With r2SCAN+rVV10, we obtain for orthorhombic ScInTe3 in Cmc2_1 an atomic volume of 33.0 Å³ per atom. Calculations on AgCu2I4 in I-4 with GFN1-xTB (tight binding) yield a bulk modulus B of 17 GPa. With r2SCAN+D3(BJ), we obtain for InGaSTe in P-3m1 (-1.5% biaxial strain in the (0001) plane) (remark: doubtful: differences from other cells or methods may come from unequal k-meshes, smearings or other settings; without LO-TO splitting) a maximum zone-center phonon frequency (no LO-TO splitting) of 290 cm⁻¹. With HISS, we obtain for orthorhombic Ta2NbC3 in Amm2 an atomic volume of 11.3 Å³ per atom. Calculations on tetragonal Ba2Lu2O5 in P4/mmm (at 8 GPa) with PBEsol+D3(BJ) yield a calculated Eg of 1.74 eV. With DFT (LDA), we obtain for Ti3S2Te4 in P3m1 an atomic volume of 22.6 Å³ per atom. With DFT-PBEsol, we obtain for VMo2 in I4/mmm a N(E) within ~0.2 eV of EF of 0.533 states/eV per atom and a ⟨vF⟩ of 6.765 10⁵ m/s. With DFT (r2SCAN), we obtain for Hg2Zn3S2Te3 in R3m (-0.5% biaxial strain in the (10-10) plane) (remark: without LO-TO splitting) a maximum zone-center phonon frequency (no LO-TO splitting) of 319 cm⁻¹. With hybrid DFT (HSE06), we obtain for rhombohedral BaPd2Ge in R-3m (remark: without LO-TO splitting) a maximum zone-center phonon frequency (no LO-TO splitting) of 190 cm⁻¹. Calculations on Al2AgCu5 in P4/mmm with DFT (LDA) yield a N(E) within ~0.2 eV of EF of 0.300 states/eV per atom. Calculations on cubic MgHg3O4 in P-43m with DFT (r2SCAN) yield a N(E) within ~0.2 eV of EF of 0.197 states/eV per atom. With MS-B86bl, we obtain for Ti2MoAl5 in Pmm2 a N(E) within ~0.2 eV of EF of 0.548 states/eV per atom.